Computed values

PBEsol predicts that Pb2SSe [Imma] has a V/N of 27 Å^3/atom.